Computed values

With PBE0-D3(BJ)//ωB97X-D3(BJ), we obtain for cleavage of the TiF(OH)–F bond in gas-phase TiF2(OH) (remark: not checked against measurements) a bond dissociation energy at 0 K of 6.23 eV. With r2SCAN+rVV10//rev-vdW-DF2, we obtain for Al(acetylacetonato)(CH3)2 on a (211)-oriented Rh substrate (acac: acetylacetonate) (remark: the same calculation in rev-vdW-DF2 missed its lab check on binding energies; some starts fell apart, so it may be short-lived; the slab's lower magnetic state isn't used) a harmonic free energy of adsorption at 10 Pa and 200 °C of -1.38 eV, a harmonic free energy of adsorption at 10 Pa and 300 °C of -1.07 eV and a harmonic free energy of adsorption at 10 Pa and 400 °C of -0.77 eV. With B2GP-PLYP-D3(BJ)//ωB97X-D3(BJ), we obtain for cleavage of the TeBr2–Br bond in gas-phase TeBr3 (remark: not checked against measurements) a bond dissociation energy at 0 K of 1.12 eV. With B2GP-PLYP-D3(BJ)//ωB97X-D3(BJ), we obtain for gaseous Fe(CO)3(OH2) (name: aquatricarbonyliron) (remark: not checked against measurements; the double hybrid and the other functionals disagree; a ground state's spin is unsure; spin-contaminated; an electronic state is unsure) a vertical photodetachment energy of the anion (loosely associated fragments) of 1.65 eV. Calculations on the reaction O-HfCl3* + H → O-HfCl2* + HCl (ligand's removal by a hydrogen atom; following O-H* + HfCl4 → O-HfCl3* + HCl; the grafted Hf is bonded to one O and one OH of the surface) on SiO2(101) surface (α-cristobalite) bearing 4.9 OH/nm² as single silanols (1.63 nm² supercell) with r2SCAN+rVV10 (remark: not checked against measurements) yield an adsorption energy prior to reaction, negative for binding of -0.01 eV, an energy of the separated products relative to the separated reactants of 0.84 eV, an overall reaction energy at the best site found, separated reactants to separated products of 0.78 eV, a reaction energy from separated reactants to adsorbed products, before desorption of 0.29 eV and a desorption energy of the gaseous product of 0.55 eV. With r2SCAN+rVV10, we obtain for an O atom (in C5MoO5; bonded to C, and to Hf of the surface; one of 2 alike) of the adsorbed product of the step Mo(CO)6 → Mo(CO)5* + CO on monoclinic HfO2(-111) hydroxylated to 2.3 bridged and 2.3 terminal OH groups/nm² (adsorbed at a surface density of 0.76 × 10¹⁴ per cm²) (remark: the product may have lower forms) an O-C bond distance of 1.16 angstrom, an O–Hf bond length to the surface of 2.49 angstrom and a height h above the top non-H atom of the adsorbate-free slab of 0.6 angstrom. With LDA, we obtain for rutile TiO2–SnO2 with (001) superlattice ordering (5 and 1 cation planes in turn, stress-free, space group Cmcm, the ideal rutile cell's axes a ≤ b) (remark: the same calculation in PBEsol on the r2SCAN+rVV10 structure missed its lab check; the rutile cell can't hold a distortion that may lower it) an electronic dielectric constant along a of 6.74, a b-axis optical permittivity of 6.74 and a cc component of the high-frequency dielectric tensor ε∞ of 7.83. With r2SCAN on r2SCAN+rVV10 geometries, we obtain for a surface Mo atom (bonded to 10 Mo, and to F of the adsorbate; level with the adsorbate-free surface's top heavy atom; one of 2 alike) beside reacted HF (split into F (on Mo) and H (on Mo)) on clean Mo(110) (adsorbed at a surface density of 0.89 × 10¹⁴ per cm²) (remark: other products may be lower) a Q_Bader of Mo (ground state) of 0.14 e and a Bader charge of Mo with the core hole (hole charge included) of -0.27 e. Calculations on the gas-phase dissociation Rh(Me-amd)(CO)⁺ → Rh(Me-amd)⁺ + CO (Me-amd: N,N'-dimethylacetamidinato) with ωB97M-V//ωB97X-D3(BJ) (remark: not checked against measurements) yield a ΔE_diss(0 K) of 1.62 eV. Calculations on As substituting for Si at the Σ19 (331)[1-10] symmetric tilt grain boundary in diamond-cubic Si (charge +1, one solute atom per 0.97 nm²) with r2SCAN (remark: not checked against measurements; no finite-size charge correction) yield a lowest segregation energy, referenced to a substitutional site in bulk Si (negative values favour segregation) of -0.15 eV. Calculations on the dissociation step PF(a) → F(a) + P(a) on Ni2Si(100) (δ phase, Ni termination, b < a < c) with RPBE//rev-vdW-DF2 (remark: not checked against measurements; the surface itself rearranges) yield a reaction energy E_rxn, non-interacting separate adsorbates of -0.67 eV. Calculations on the layered hexagonal polymorph of Al0.75Sc0.25N (kept unbuckled) with beryllium on 6.25% of the metal sites and 2.08% of the nitrogen sites vacant for charge balance (fully relaxed Al33Sc12Be3N47 supercell, one special quasi-random structure) with r2SCAN (remark: not checked against measurements) yield a lattice parameter a of 3.394 angstrom and a c-axis lattice parameter of 4.240 angstrom. Calculations on Pd2Si (No. 189) (at stoichiometry) with RPBE + transition-state theory with r2SCAN vibrations (remark: the same calculation in r2SCAN missed its lab check on diffusion in compounds; the vibrations may not be converged with the k-points; the crystal distorts easily, so it may depend on the cell; may be far off, as the crystal is nearly unstable; a lower path may exist) yield a log10 of the mass-transport (non-tracer) diffusion coefficient of Si along the c axis in cm²/s at 100 °C of -15.1, a log10 of the mass-transport (non-tracer) diffusion coefficient of Si along the c axis in cm²/s at 300 °C of -12.5 and a log10 of the mass-transport (non-tracer) diffusion coefficient of Si along the c axis in cm²/s at 400 °C of -11.9. With PBE0-D3(BJ)//ωB97X-D3(BJ), we obtain for O⁺ fragment ion production via e⁻ + GeOF2 → GeF2 + O⁺ + 2e⁻ in the gas phase (remark: not checked against measurements) a thermochemical threshold at 0 K of 16.64 eV. With HSE06, we obtain for the complex formed by a Zn-site vacancy and Li on the Zn site (V_Zn–Li_Zn) in wurtzite ZnO (most stable geometry for each charge state) (remark: not checked against measurements) a V_rel (q = -1, EF = VBM) of 1.2 Å3, a trace of the relaxation volume tensor for q = -1, EF at the CBM of -1.4 Å3, a dE_f/dε_∥ ((001) biaxial strain, tension positive, charge state -1, EF = E_VBM) of -3 meV/%, a strain derivative of the defect formation energy for uniaxial stress along [100] (tensile strain positive), charge state -1, EF at the VBM, minimum over defect orientations of -1 meV/% and an upper limit over orientations of the formation energy vs. tensile strain slope, uniaxial stress along [100], charge -1, Fermi energy at the valence band edge of 0 meV/%. With HSE06 on r2SCAN geometries, we obtain for Si on Al's site at the threading screw (c-type) dislocation in AlN (P63mc) (Burgers vector [0001], line along [0001], lowest core structure found, one defect per 10.0 Å of line) (remark: not checked against measurements) a most stable charge state at the dislocation core with the Fermi level at mid-gap of 1 e, a ground-state charge of the defect in bulk material away from the dislocation, EF at the middle of the band gap of 1 e and an ε(+1/-1) − E_VBM,bulk at the core of 3.26 eV. Calculations on interstitial He in TiSi2 (Fddd) (under 1 bar of He, if no compound forms) with r2SCAN+rVV10 on rescaled r2SCAN geometries (remark: not checked against measurements) yield a log10 of the helium solubility (atoms per host atom) at 100 °C of -60.3, a log10 of the helium solubility (atoms per host atom) at 400 °C of -36.0 and a log10 of the helium solubility (atoms per host atom) at 800 °C of -24.8. With r2SCAN, we obtain for an H atom (neighbours Zn at 1.72 Å (which has 3 O), Zn at 1.81 Å (4 O), Zn at 1.92 Å (4 O); nearest O at 2.60 and 2.65 Å) at interstitial H (charge -1; as H on metal; nearest metals Zn at 1.7 Å, Zn at 1.8 Å, Zn at 1.9 Å, Ga at 3.1 Å and Ga at 3.5 Å) in amorphous Ga-Zn oxide (Ga:Zn = 2:1) (remark: such values missed their lab check, which had only other elements; a learned potential made the glass; usually not the lowest form at this charge; includes a lasting rearrangement of the glass) a C_Q (e²qQ/h) of ²H of 0.047 MHz and a ηQ of 0.59. Calculations on Cr on La's site in hexagonal La2O3 (P-3m1) (in its lowest form at each charge) with DD-r2SCAN (remark: not checked against measurements) yield a V_rel (q = +1, EF = VBM) of -1.8 Å3 and a trace of the relaxation volume tensor for q = +1, EF at the CBM of -1.3 Å3. Calculations on the reaction [C4H7O]* + Ru(chd)(CO)3 → [C4H7O]Ru(chd)(CO)2* + CO (Ru(chd)(CO)3 = tricarbonyl(1,3-cyclohexadiene)ruthenium) at a full inhibitor layer of butanal (bound by butanal → C4H7O* + ½ H2; 5.6 per nm²) on clean TiN(100) surface (surface cell area 1.78 nm²) with optB88-vdW//r2SCAN+rVV10 (remark: not checked against measurements; from a constrained structure, not a true saddle; its electronic state is in doubt) yield a surface reaction barrier starting from the adsorbed state of 4.90 eV. Calculations on an O atom (neighbours Ga at 1.90 Å (which has 4 O), Ga at 1.93 Å (5 O), Ga at 1.94 Å (5 O), Ga at 2.31 Å (4 O); 2.61 Å from the defect) at interstitial H (charge -1; as H on metal; nearest metals Ga at 1.6 Å, Zn at 1.7 Å, Ga at 2.5 Å, Ga at 3.0 Å and In at 3.0 Å) in amorphous In-Ga-Zn oxide (In:Ga:Zn = 2:3:1) with r2SCAN ΔSCF (remark: not checked against measurements; a learned potential made the glass; usually not the lowest form at this charge; includes a lasting rearrangement of the glass; without the cell's charged background, about 0.2 eV higher per unit of positive charge) yield an O 1s core-level shift (CLS) from the mean O binding energy in the pristine film of 0.20 eV. With DD-RSH-CAM, we obtain for Re on the Ga site (Re_Ga) in ZB GaAs (remark: spin-orbit coupling matters here, and is left out; less sure for a partly filled d or f shell; a charge may not be stable) a (0/−) acceptor level above the valence band of 1.51 eV and a (0/−) acceptor level below the conduction band of 0.06 eV. Calculations on an O atom (bonded to 1 Ga and 3 Zn at 1.82 to 2.44 Å) in amorphous 1:1:4 indium-gallium-zinc oxide (melt-quench model no. 2, without defects) with r2SCAN (remark: such values missed their lab check; a learned potential made the glass) yield a ¹⁷O quadrupolar coupling constant C_Q of 2.21 MHz and a ηQ of 0.69. With LAK ΔSCF on r2SCAN geometries, we obtain for an O atom (neighbours Ga at 1.87 Å (which has 4 O), In at 2.12 Å (4 O), In at 2.16 Å (5 O); 2.61 Å from the defect) at an O vacancy holding one H (charge +1; as H on metal; the missing O was bonded to 2 In, 1 Ga and 1 Zn; nearest metals Ga at 1.8 Å, In at 2.2 Å, In at 2.3 Å, Zn at 2.4 Å and In at 3.6 Å) in a-InGaZnO4 (cooling rate 270 K/ps) (remark: not checked against measurements; a learned potential made the glass; without the cell's charged background, about 0.2 eV higher per unit of positive charge) an O 1s core-level shift (CLS) from the mean O binding energy in the pristine film of 0.60 eV.